Calculated properties

With DFT (r2SCAN), we obtain for Mg$_2$Cd$_3$Se$_5$ (space group R$\bar{3}$m) (on the lattice of Mg2Cd3S5) a mean distance to the nearest neighbour of 2.663 Å and a mean distance from the Se site to its 6 nearest neighbours of 2.682 Å.
With DFT (r2SCAN), we obtain for MgV$_2$S$_6$ (space group C2/m) (+3% biaxial strain in the (001) plane, other dimensions held) a mean distance to the nearest neighbour of 2.204 Å, a shortest distance from S to its first shell of neighbours of 2.070 Å and a longest distance from S to its first shell of neighbours of 2.762 Å.
Calculations on Ta3HfC4 (space group Pmmm) (on the lattice of Ta3TiC4) with DFT (r2SCAN) yield a mean distance to the nearest neighbour of 2.203 Å and a mean distance from the Hf site to its 6 nearest neighbours of 2.231 Å.
Calculations on Ba$_2$AgAs (space group R3m) (on the lattice of Ba2AgP) with DFT (r2SCAN) yield a mean distance to the nearest neighbour of 3.291 Å and a mean distance from the As site to its 6 nearest neighbours of 3.214 Å.
With DFT (r2SCAN), we obtain for GaAlP$_2$ (space group P3m1) (+2.4% shear strain between [1-100] and [0001]) a mean distance to the nearest neighbour of 2.358 Å, a shortest distance from P to its first shell of neighbours of 2.354 Å and a longest distance from P to its first shell of neighbours of 2.378 Å.
Calculations on chalcopyrite CuBS$_2$ (+1% uniaxial strain along [110], other dimensions held) with DFT (r2SCAN) yield a mean distance to the nearest neighbour of 2.030 Å, a shortest distance from S to its first shell of neighbours of 1.951 Å and a longest distance from S to its first shell of neighbours of 1.957 Å.
With DFT (r2SCAN), we obtain for Mg$_4$SeTe$_3$ (space group I$\bar{4}$2m) (+1.6% biaxial strain in the (001) plane, other dimensions held) a mean distance to the nearest neighbour of 2.703 Å, a shortest distance from Mg to its first shell of neighbours of 2.632 Å and a longest distance from Mg to its first shell of neighbours of 2.835 Å.
With DFT (r2SCAN), we obtain for FeAlGe (space group P4/nmm) (+6.75% shear strain between [110] and [001]) a mean distance to the nearest neighbour of 2.425 Å, a shortest distance from Fe to its first shell of neighbours of 2.410 Å and a longest distance from Fe to its first shell of neighbours of 2.813 Å.
With DFT (r2SCAN), we obtain for Y$_2$SeH$_4$ (space group R$\bar{3}$m) (on the lattice of Y2SH4) a mean distance to the nearest neighbour of 2.259 Å and a mean distance from the Se site to its 14 nearest neighbours of 2.938 Å.
With r²SCAN+D3(BJ), we obtain for 1T-TaSe$_2$ (space group P$\bar{3}$m1) (+1.6% uniaxial strain along [11-20], other dimensions held) a mean distance to the nearest neighbour of 2.591 Å, a shortest distance from Ta to its first shell of neighbours of 2.591 Å and a longest distance from Ta to its first shell of neighbours of 2.598 Å.
Calculations on In5As2Sb3 (space group R3m) (+1.5% biaxial strain in the (11-20) plane, other dimensions held) with DFT (r2SCAN) yield a mean distance to the nearest neighbour of 2.756 Å, a shortest distance from In to its first shell of neighbours of 2.674 Å and a longest distance from In to its first shell of neighbours of 2.879 Å.
With DFT (r2SCAN), we obtain for SrCuIn (space group C2/m) (on the lattice of SrAgIn) a mean distance to the nearest neighbour of 2.938 Å and a mean distance from the Cu site to its 4 nearest neighbours of 2.825 Å.
With DFT (r2SCAN), we obtain for FeB-type HfSi (space group Pnma) (+1.5% biaxial strain in the (100) plane, other dimensions held) a mean distance to the nearest neighbour of 2.606 Å, a shortest distance from Si to its first shell of neighbours of 2.489 Å and a longest distance from Si to its first shell of neighbours of 2.895 Å.
Calculations on YCd$_2$SbO$_6$ (space group R3) (+1.5% shear strain between [0001] and [11-20]) with hybrid DFT (HSE06) yield a mean distance to the nearest neighbour of 2.055 Å, a shortest distance from Y to its first shell of neighbours of 2.199 Å and a longest distance from Y to its first shell of neighbours of 2.323 Å.
Calculations on NiGe (space group P4/nmm) (on the lattice of NiSi) with DFT (r2SCAN) yield a mean distance to the nearest neighbour of 2.286 Å and a mean distance from the Ge site to its 10 nearest neighbours of 2.485 Å.
Calculations on Zr2AgAl (space group P4/mmm) (+1.5% uniaxial strain along [110], other dimensions held) with DFT (r2SCAN) yield a mean distance to the nearest neighbour of 2.977 Å, a shortest distance from Ag to its first shell of neighbours of 3.020 Å and a longest distance from Ag to its first shell of neighbours of 3.088 Å.